Computed values

Ga2PN (C2/m) was studied in r²SCAN, where its density equals 4.896 g/cm³, its average distance from each atom to its closest neighbor equals 1.901 Å, its a equals 12.00 Å, its unit-cell parameter b equals 3.520 Å, its c equals 6.023 Å and its conventional unit cell angle β equals 100.6 deg.
Within GGA-PBEsol, the (001) facet of AlSc2N3 (I4/mmm) (t_film = 6.5 Å) is found to have an ionisation energy of 2.80 eV.
Within GGA-PBEsol, the (010) facet of In3PSb2 (Imm2) (t_film = 6.7 Å) is found to have an electron affinity of 4.56 eV.
Within GGA-PBE, the (100) facet of Zr6CN5 (C2/m) (t_film = 4.9 Å) is found to have an electron work function of 2.85 eV.
Within r²SCAN, chlorine substituting for selenium in CdZnSSe (P3m1) (1 out of 9) is found to have a substitution energy E_sub of 0.55 eV.
Within GGA-PBE, a neutral missing nitrogen atom (site 6 of 6) in Sn2Ge3SiN8 (Cm) (28-atom supercell, referenced to the pure elements) (remark: doubtful: it includes the strain energy of another functional's geometry) is found to have a formation energy of 1.54 eV.
Experimentally, GaTe (C2/m) has an ionisation energy of 4.95 eV. A sheet of ε-GaTe (P-6m2) (1 layer) was studied in PBEsol+D3, where its ionisation energy equals 5.29 eV.
Within GGA-PBE, the (10-10) facet of cobalt aluminide (R-3m) (t_film = 5.4 Å) (remark: doubtful: it includes the strain energy of another functional's geometry) is found to have a surface energy γ of 1.91 J/m².
Within r²SCAN, a neutral missing carbon atom (next to 1 Hf and 3 Si) in HfSiC2 (P3m1) (32-atom supercell, referenced to the pure elements) is found to have a formation energy of 2.34 eV.
chalcopyrite cadmium silicon arsenide was studied in GGA-PBEsol, where its Hill shear modulus equals 32.67 GPa, its Hill-averaged Young's modulus equals 84.46 GPa, its c11 equals 101.4 GPa, its c12 equals 51.39 GPa, its c13 equals 54.66 GPa and its c33 equals 88.14 GPa.
SnSi (R3m) was studied in GFN1-xTB (tight binding), where its cell volume per atom equals 26.9 Å3/atom.
The (11-20) facet of GaAlO3 (R-3) (t_film = 9.8 Å) was studied in PET-MAD-S 1.6 (machine-learned potential), where its surface energy γ equals 1.92 J/m².